trigonal LiBaLaCl6 (P-31c) / r2SCAN+rVV10 / mean Bader basin volume (Li) 3.8 Å³ / mean Bader basin volume (Ba) 28.1 Å³ / mean Bader basin volume (La) 20.8 Å³ / mean Bader basin volume (Cl) 35.8 Å³